DFT results

According to LDA, Ca4As2BrI in R-3m has a bulk modulus B$_{0}$ of 39 GPa.
According to PBEsol, AgCuO2 in C2/m has a lowest zone-center optical phonon frequency (negative if imaginary) of 83.23 cm-1.
According to HISS, Sr$_{2}$ZnCd$_{3}$Sn$_{2}$Si$_{2}$ in C2 (lattice fixed to that of Sr$_{2}$ZnCd$_{3}$Ge$_{2}$Si$_{2}$) has a calculated band gap of 0.00 eV.
At the MACE-MPA-0 (machine-learned potential) level, BaSrSeSO8 in P3m1 shows a Γ-point frequency of the computational cell's topmost phonon branch of 1068 cm-1.
At the PBEsol level, the scandium zinc nitride Sc$_{3}$ZnN in Pm$\bar{3}$m shows a lowest zone-center optical phonon frequency (negative if imaginary) of 137.8 cm-1.
At the PBEsol level, intermetallic Ta$_{4}$NbW in C2/m (biaxial ε$_{∥}$ = +1.6%, (010) plane) shows a lowest zone-center optical phonon frequency (negative if imaginary) of 106.8 cm-1.
At the HSE06 level, Ag$_{2}$Bi$_{2}$SeSF$_{4}$ in Amm2 (remark: doubtful: the cell and its end members may not have kept one structure) shows an E$_{mix}$ (ref. AgBiSF$_{2}$ and AgBiSeF$_{2}$, both Cmcm) of 0.777 meV/atom.
According to r²SCAN, In4Sb3As in P3m1 has a mass density of 5.569 g/cm3, a mean nearest-neighbor separation of 2.764 angstrom, a unit cell dimension a of 4.548 angstrom, a lattice parameter c of 14.97 angstrom and a mean Sb-site bond distance (CN = 4) of 2.818 angstrom.
At the vdW-DF3-opt2 level, BaNi$_{2}$Si$_{2}$N in I4/mmm shows an electronic density of states near the Fermi level (within about 0.2 eV) of 0.441 states/eV per atom, a Hill-averaged shear modulus G$_{H}$ of 52.60 GPa, a Young's modulus (Voigt–Reuss–Hill average) of 138.1 GPa, a stiffness matrix element C11 of 168.6 GPa, a stiffness matrix element C12 of 85.37 GPa and a stiffness matrix element C13 of 94.78 GPa.
At the PBEsol level, Ga$_{2}$AlAsSb$_{2}$ in I$\bar{4}$m2 (uniaxial [110] strain of -3%) shows an electronic density of states near the Fermi level (within about 0.2 eV) of 0.365 states/eV per atom, a strain energy of 6.693 meV/atom and a uniaxial stress (tension positive) of -3.165 GPa.
According to r²SCAN, Cu$_{4}$SnSiS$_{6}$ in Cm has a mass density of 4.389 g/cm3, a mean nearest-neighbor separation of 2.232 angstrom, a unit cell dimension a of 6.468 angstrom, a cell length b of 11.18 angstrom, a lattice parameter c of 6.209 angstrom and an angle β between the conventional lattice vectors a and c of 90.44 degrees.
At the HISS+SOC level, intermetallic Au$_{3}$AgCu$_{2}$ in P4/mmm (remark: doubtful: it relaxed to a cell whose proportions differ from the given one's by over 8%) shows a calculated band gap of 0.00 eV.
According to PBEsol, Zn2KBO3Cl2 in R32, no. 155 (+1.5% biaxial strain in (0001), no Poisson relaxation) has a strain energy of 3.725 meV/atom and a ⟨σ$_{∥}$⟩ (tension positive) of 1.903 GPa.
At the HSE06 level, intermetallic TaRu$_{2}$Pt in I$\bar{4}$m2 shows a θ$_{D}$ from elastic constants of 449.1 K.
According to PBEsol, In$_{2}$B$_{5}$Sb$_{7}$ in R3m (remark: without LO-TO splitting) has an ω$_{max}$(Γ) of 614 cm-1.
At the PBEsol level, D022 VAl$_{3}$ (uniaxial [100] strain of +1.6%) shows a calculated band gap of 0.00 eV.